Simulation summary

Formula; Space group; Case; Functional; Theoretical minimum direct band gap [eV]
Mg2AgAlTe4; I-42m, tetragonal; (100) in-plane biaxial strain of -1.5%, no out-of-plane cell relaxation; BEEF-vdW; 1.812